[r2SCAN on r2SCAN+rVV10 geometries] pristine Pt(111), surface Pt atom (bonded to 9 Pt, and to Si of the adsorbate; 0.2 Å above the adsorbate-free surface's top heavy atom; one of 4 alike) beside reacted Si2Cl6 (split into Cl3Si (on Pt), Cl2Si (on Pt) and Cl (on Pt)), coverage 0.94 per nm² (remark: other products may be lower): Bader charge of Pt (ground state) = -0.47 e, Bader charge of Pt (with the core hole, counting its charge) = -0.34 e, range of the initial-state Pt 4f7/2 shifts over the like atoms (highest less lowest) = 0.58 eV
[r²SCAN] an extra Pt atom in amorphous Ti47N33O20, relaxed from the largest voids, mean over sites (remark: a learned potential made the glass): Bader charge of Pt (at rest) = -1.20 e, Bader volume of Pt (at rest) = 25.3 Å³, magnetic moment of Pt (at rest) = 0 μB, distance from Pt to its nearest atom (at rest) = 2.36 Å
[r²SCAN] TaN (P-62m), interstitial Pt diffusion: Bader charge of Pt (at the transition state) = -0.80 e, magnetic moment of Pt (at the transition state) = 0 μB, relaxation volume (at the transition state) = 23.7 Å³, shortest Pt-N distance (at the transition state) = 1.99 Å, shortest Pt-Ta distance (at the transition state) = 2.39 Å
[r²SCAN] Ti2CN (I4_1/amd), C-site Pt, an ordered alloy: Bader charge of Pt = -1.22 e, magnetic moment of Pt = 0 μB, relaxation volume = 15.4 Å³, shortest Pt-Ti distance = 2.36 Å, shortest Pt-C distance = 3.04 Å, shortest Pt-N distance = 3.05 Å
[r²SCAN] an extra Pt atom in amorphous Mo2C, relaxed from the largest voids, mean over sites (remark: a learned potential made the glass): Bader charge of Pt (at rest) = -0.94 e, Bader volume of Pt (at rest) = 18.4 Å³, magnetic moment of Pt (at rest) = 0 μB, distance from Pt to its nearest atom (at rest) = 2.25 Å